Simulation summary

a-InGaZnO<sub>4</sub> model prepared by cooling at 3 K/ps, 13 O atoms (those within 4 Å of the defect) at an O vacancy holding one H (charge +1; as H on metal; the missing O was bonded to 1 In, 1 Ga and 2 Zn; nearest metals Ga at 1.9 Å, Zn at 2.1 Å, Zn at 2.5 Å, In at 2.6 Å and Ga at 3.5 Å)
functional: r2SCAN
remark: not checked against measurements; a learned potential made the glass; without the cell's charged background, about 0.2 eV higher per unit of positive charge
average initial-state O 1s core-level binding energy shift relative to the same atoms in the defect-free structure: 0.09 eV

indium zinc oxide (amorphous, 2 In per 1 Zn), 13 O atoms (those within 4 Å of the defect) at an O vacancy (charge +2; the missing O was bonded to 1 In and 3 Zn; nearest metals Zn at 2.0 Å, Zn at 2.0 Å, Zn at 2.3 Å, In at 2.7 Å and In at 3.3 Å)
functional: r2SCAN
remark: not checked against measurements; a learned potential made the glass; without the cell's charged background, about 0.2 eV higher per unit of positive charge
average initial-state O 1s core-level binding energy shift relative to the same atoms in the defect-free structure: 0.23 eV